Compound, Symmetry, Case, Theory, Volumetric mass density [g/cm^3], Mean NN distance [Å], Shortest bond length from Co to its first coordination sphere [Å], Longest Co bond length in the first coordination shell [Å], out-of-plane strain ε⊥ for the (110) orientation [%]
Co2ZnSn, Fm-3m, +0.8% biaxial strain in the (110) plane, DFT-r2SCAN, 9.402, 2.574, 2.572, 2.603, -0.577